A neutral B atom on Ge's site in H/Ge(001)-(2×1) (1.28 nm² cell) was studied in HSE06-D3(BJ)//r2SCAN+rVV10 (remark: r2SCAN+rVV10 missed its lab check), where its energy change on moving the atom from the ninth layer to the top layer equals -0.16 eV, its E_seg(9→2), negative = favourable equals 0.12 eV, its layer-9-to-layer-3 segregation energy, inter-row position, negative values favour segregation equals 0.36 eV, its E_seg, 9th → 3rd layer, under a dimer row (negative if favorable) equals -0.04 eV, its layer-9-to-layer-4 segregation energy, inter-row position, negative values favour segregation equals 0.24 eV and its segregation energy from the ninth to the fourth atomic layer (under a dimer row), negative if favourable equals -0.12 eV.
A neutral P atom on Si's site in H-covered Si(001)-2×1, strained by +3.0% in its plane (2.51 nm² cell) was studied in HSE06-D3(BJ)//r2SCAN+rVV10 (remark: r2SCAN+rVV10 missed its lab check; its electronic state is in doubt), where its energy change on moving the atom from the ninth layer to the top layer equals -0.02 eV, its E_seg(9→2), negative = favourable equals -0.10 eV, its layer-9-to-layer-3 segregation energy, inter-row position, negative values favour segregation equals 0.28 eV, its E_seg, 9th → 3rd layer, under a dimer row (negative if favorable) equals -0.28 eV, its layer-9-to-layer-4 segregation energy, inter-row position, negative values favour segregation equals 0.15 eV and its segregation energy from the ninth to the fourth atomic layer (under a dimer row), negative if favourable equals -0.19 eV.